Simulation summary

| compound | symmetry | theory | modulus of rigidity [GPa] | Young's modulus (Y) [GPa] | observed |
|---|---|---|---|---|---|
| Lu₂PtTe₂ | #166 | r²SCAN+rVV10 | 12 | 33 | - |
| Bi₃Sb₄ | #166 | r²SCAN+D4 | 25 | 65 | - |
| Nb5Ni2B5 | Cmcm | r²SCAN | 192 | 464 | - |
| ordered CaYScZr₀.₅Ti₀.₅O₆ | #7 | r²SCAN | 92 | 235 | - |
| Rb₂PdBi₂ | #63 | r²SCAN+rVV10 | 10 | 24 | - |
| MgV₂N₃ | #193 | r²SCAN | 199 | 478 | - |
| KNaPbCd₃O₆ | #151 | r²SCAN | 48 | 125 | - |
| VCrGa₂ | #139 | PBEsol | 68 | 174 | - |
| CuZn₂AlTe₄ | #121 | r²SCAN+rVV10 | 26 | 68 | - |
| ordered PbHf₀.₇₅Ti₀.₂₅O₃ | #7 | r²SCAN | 58 | 146 | - |
| Li4PbTe3 | R-3m | r²SCAN+rVV10 | 20 | 49 | - |
| Mg₁₃Ti₅O₁₂N₆ | #12 | r²SCAN | 153 | 364 | - |
| NaAgGaAlO₄ | #4 | r²SCAN+rVV10 | 34 | 92 | - |
| Rb2Mn3S4 | Ibam | r²SCAN+rVV10 | 19 | 47 | - |
| Zr₃CuSi₃As₃ | #129 | r²SCAN | 83 | 206 | - |
| HgSe₃ | #5 | r²SCAN+rVV10 | 13 | 33 | - |
| AgCl | P63/mmc | r²SCAN | 7 | 20 | AgCl (Fm-3m): Young's modulus = 19.99 GPa (single crystal); AgCl (rock salt, Fm-3m): shear modulus = 8.1 GPa (300 K, Hill average of single-crystal constants, ultrasonic pulse) |
| RaZnCl₂F₂ | #36 | r²SCAN | 10 | 28 | - |
| SrSe₃ | #29 | r²SCAN+rVV10 | 12 | 33 | - |
| Cu₃In | #139 | LDA | 36 | 99 | - |
| Ba₂Fe₂GeO₇ | #4 | r²SCAN+U | 34 | 90 | - |
| YSb₃Se₆ | #6 | r²SCAN | 11 | 27 | - |
| Li₃CaHf₁₂N₁₆ | #229 | r²SCAN | 187 | 449 | - |
| Sc₈Hf₃TaN₁₂ | #194 | r²SCAN | 184 | 439 | - |